{"formula": "C at the Σ3 (112)[1-10] symmetric tilt grain boundary of bcc Ta", "case": "most stable interstitial site, one solute atom per 0.80 nm²", "xc": "r2SCAN meta-GGA", "remark": "this method missed its lab check", "solute binding energy relative to an interstitial site in bulk Ta, negative if bound [eV]": -0.49}